DFT results

Q: What does DFT-r2SCAN give for the Mg-Zn-Sn compound Mg4ZnSn (#166)?
A: The L* is 72, the a* is -5, the b* is -20 and the C*_ab is 21.

Task: estimate the r2SCAN+rVV10 result for KAg2YCl6 (R3).
Answer: electron effective mass 0.46 m₀

Q: What does DFT-r2SCAN give for the copper manganese sulfide Cu3MnS4 (#121)?
A: The ε_2 at 0.5 eV excluding the intraband (Drude) term is 24, the ε_2 at 0.75 eV excluding the intraband (Drude) term is 6.7, the ε_2 at 1 eV excluding the intraband (Drude) term is 2.7, the ε_2 at 1.25 eV excluding the intraband (Drude) term is 1.4, the ε_2 at 1.5 eV excluding the intraband (Drude) term is 0.84 and the ε_2 at 2 eV excluding the intraband (Drude) term is 0.71.

Q: What does r2SCAN+U give for the rubidium bismuth manganese fluoride RbBiMnF6 (#149)?
A: The formation energy from the elements is -2.77 eV per atom.